GaN(0001) with 0.75 ML OH and 0.25 ML H2O together capping every top Ga atom, surface Ga atom (bonded to O and 3 N; 1.8 Å below the surface's top heavy atom; one of 12 alike) by r²SCAN ΔSCF on r²SCAN+rVV10 geometries (remark: its lab check passed, but had no case like this; the slab has an unscreened polarization field; the surface is metastable, as it has a lower form) => Ga 2p3/2 final-state shift vs. the substrate line 0.31 eV